Computed values

Q: What does HSE06 hybrid DFT give for In<sub>2</sub>Te<sub>3</sub> (I4<sub>1</sub>md)?
A: The calculated smallest direct gap is 2.072 eV and the hole mass (harmonic mean over directions) is 0.346 m_e.
Measurements on In2Te3 (F-43m) find a smallest direct gap of 1.14 eV (298 K). Measurements on In2Te3 (α, F-43m) find a hole mass of 1.23 m_e.

Q: What does HSE06 hybrid DFT give for AlBIn<sub>2</sub>N<sub>4</sub> (P-6m2) (remark: doubtful)?
A: The calculated smallest direct gap is 1.050 eV.

Q: What does WC give for Hg2Mg4SeTe5 (P3m1)?
A: The energy of formation is -0.7 eV/atom.

Q: What does HSE06 hybrid DFT give for TlCu2InCl6 (R-3) (-1.5% uniaxial strain along [11-20])?
A: The calculated band gap is 2.9 eV.